Calculated properties

* CaMnO3 [Cmcm]: r²SCAN density ρ 4.64 g/cm3, E_hull (compound itself excluded from the hull) 47 meV/atom, cohesive energy E_c 5.35 eV per atom
* NiFeInO4 [Pc]: r²SCAN+U density ρ 5.91 g/cm3, E_hull (compound itself excluded from the hull) 96 meV/atom
* ZrB3 [P6/mmm]: r²SCAN density ρ 5.12 g/cm3, E_hull (compound itself excluded from the hull) 262 meV/atom, cohesive energy E_c 6.60 eV per atom, D(E_F) 0.17 per eV per atom
* LaVP2 [Cm]: r²SCAN+rVV10 density ρ 5.02 g/cm3, E_hull (compound itself excluded from the hull) 72 meV/atom, cohesive energy E_c 5.37 eV per atom, D(E_F) 0.19 per eV per atom
* SrCaTiGeO6 [Pc]: r²SCAN density ρ 5.13 g/cm3, E_hull (compound itself excluded from the hull) 30 meV/atom, cohesive energy E_c 5.89 eV per atom
* MnRu [Pm-3m]: r²SCAN density ρ 9.66 g/cm3, E_hull (compound itself excluded from the hull) -21 meV/atom, cohesive energy E_c 4.88 eV per atom, D(E_F) 0.49 per eV per atom
* LiSrP [F-43m]: r²SCAN density ρ 2.63 g/cm3, cohesive energy E_c 3.27 eV per atom
* La2Pd3Cu2 [Cmcm]: r²SCAN density ρ 8.48 g/cm3, E_hull (compound itself excluded from the hull) 58 meV/atom, cohesive energy E_c 4.57 eV per atom, D(E_F) 0.41 per eV per atom